DFT results

Crystal & Space group & Case & Method & Remark & Result \\
\hline
AgHg2AlTe4 & I-42m & Pb substituting for Ag, 1 in 4 & DFT-HSE06 & doubtful: it includes the strain energy of another functional's geometry & energy of substitution 1.30 eV \\
GaIn7Te8 & C2 & - & DFT-HSE06 & - & calculated widest gap in the density of states around EF 0.329 eV; calculated highest occupied to lowest unoccupied eigenvalue gap 0.329 eV \\
RuYO4 & P21/c & (001) surface plane, 7.2 Å film & DFT-HSE06 & doubtful & calculated minimum direct energy gap 0.401 eV \\
L12 Rh3Ti & - & Lu-on-Ti substitution (Lu(Ti)), 12.5% Lu & DFT-PBEsol & - & mean density of states in a window of roughly ±0.4 eV centred on EF 0.910 states/eV per atom \\